Computed values

Ga2Cu2PtLa in Cmmm / r2SCAN / magnitude of the Cu quadrupole coupling constant: 7.27 MHz / highest Cu NQR frequency: 3.66 MHz / main component Vzz of the EFG tensor at Ga: -6.19 ×10²¹ V/m² / EFG asymmetry parameter η at the Ga site: 0.45 / magnitude of the Ga quadrupole coupling constant: 25.6 MHz / highest Ga NQR frequency: 13.2 MHz
BaPd2GaSn in P4/nmm / r2SCAN / bare intraband plasma frequency ħω_p: 4.54 eV / minimum principal-axis bare plasma energy ħω_p,min: 2.70 eV / position of the lowest plasmon resonance: 11.34 eV / LSPR quality factor −ε′/ε″ (λ = 633 nm): 0.81 / solar absorptance αs (opaque): 33 % / visible transmittance T_vis at a film thickness of 10 nm: 41 %
MnZnSeS in R3m / r2SCAN shifted to the HSE06 gap / ordinary index no at 589 nm (E ⊥ c): 2.54 / refractive index at 589 nm for light polarized along c: 2.49
BaNi3V2O10H2 in R-3m / r2SCAN+U / band-gap shift per unit pressure: -36.1 meV/GPa / calculated bandgap volume deformation potential αV: 3.68 eV / calculated direct band gap deformation potential ∂Eg,dir/∂ln V: 3.64 eV / slope of ln(magnetic moment) vs. ln(volume): 0.07 / bulk modulus −V(∂P/∂V): 102 GPa
triclinic Ca5As3O12F apatite / r2SCAN / effective mass of electrons: 0.51 m_e
InRh2Mg2 in Immm / r2SCAN / real part of the dielectric constant at a wavelength of 633 nm: -3.8 / ε″(633 nm): 17
Ag6IF12 in R-3 / r2SCAN / μ_Ag: 0.11 μB
Ni3FeY2Ge4 in P-4m2 / r2SCAN / enthalpy of formation: -0.64 eV per atom